First-principles data

rev-vdW-DF2 predicts that ScTaP2Cl2 [P-6m2] has an E$_{f}$ of -0.53 eV/atom. PBE+D3(BJ) gives alpha-CdP$_{2}$ (remark: doubtful: it includes the strain energy of another functional's geometry) an E$_{f}$ of -0.09 eV/atom. r2SCAN+D3(BJ)-ATM gives Bi$_{4}$O$_{3}$Se$_{3}$ [C2] an E$_{f}$ of -0.72 eV/atom. SevenNet-0 (machine-learned potential) predicts that TiMoCu$_{2}$ [P4mm] (remark: doubtful: it relaxed to a cell whose proportions differ from the given one's by over 8%) has an E$_{f}$ of -0.11 eV/atom. DFT-PBE predicts that Li$_{3}$AuH$_{4}$O$_{4}$ [Cm] (remark: doubtful: it includes the strain energy of another functional's geometry) has an E$_{f}$ of -1.22 eV/atom. DFT-PBE gives InBNP [P3m1] an E$_{f}$ of -0.11 eV/atom. PET-OMat-S (machine-learned potential) gives Nb$_{4}$Pb$_{4}$C$_{5}$Ge$_{3}$ [P3m1] (remark: doubtful: it includes the strain energy of another functional's geometry) an E$_{f}$ of 0.78 eV/atom. DFT-PBEsol gives a sheet of WMoS4 an E$_{f}$ of -0.75 eV/atom.